DFT (r2SCAN) run on chalcopyrite ZnSnAs2, Si-for-Zn substitution (Si_{Zn}), 1 in 10 (remark: doubtful) finished: substitutional energy = 1.94 eV
PET-OMat-S (machine-learned potential) run on Pb2Sn4S3Se3 [P2/m] finished: Voigt–Reuss–Hill shear modulus = 23.61 GPa, polycrystalline Young's modulus (Hill) = 60.96 GPa, νH = 0.291, longitudinal sound velocity vl (polycrystalline) = 3.580 km s⁻¹, speed of sound (shear waves, polycrystal) = 1.944 km s⁻¹, Debye temperature derived from elastic moduli = 215.1 K
hybrid DFT (HSE06) run on Sr2InGa3S8 [P222] finished: average distance between Ga and its 4 nearest neighbours = 2.295 angstrom
hybrid DFT (HSE06) run on tetragonal Hf2Zr3N5 [#139], neutral missing Hf atom (v_{Hf}), 50-atom cell, from the pure elements (remark: doubtful: it includes the strain energy of another functional's geometry) finished: defect formation enthalpy ΔHf = 1.72 eV
r2SCAN+D3(BJ)-ATM run on orthorhombic In2S3 [#36], two-dimensional (2D) nanosheet, 1 layer finished: E_vac − E_CBM = 4.74 eV
WC run on ZnAl3 [P4/mmm], (110) surface, 6.0 Å film finished: DOS within ~0.2 eV of EF = 0.509 states/eV per atom
DFT (r2SCAN) run on tetragonal Zr8Ni2AlGa [#89] finished: E_f = -0.36 eV/atom
DFT (r2SCAN) run on tetragonal GaAl2N3 [#129] finished: cell length a = 2.898 angstrom, lattice constant c = 12.33 angstrom
hybrid DFT (HSE06) run on tetragonal YCo2Ge2 [#129] finished: DOS within ~0.2 eV of EF = 0.547 states/eV per atom
r2SCAN+D3(BJ) run on BaSnS3 [Pnma] finished: theoretical E_gap = 1.18 eV
HSEsol run on MoRu3Al2 [P4/mmm], (110) surface, 8.4 Å film (remark: doubtful: it includes the strain energy of another functional's geometry) finished: surface energy per unit area = 2.85 J m-2
PET-OMat-S (machine-learned potential) run on monoclinic Li2Mn3Te4 [#8] finished: highest zone-center phonon frequency of the computed cell = 245.2 cm-1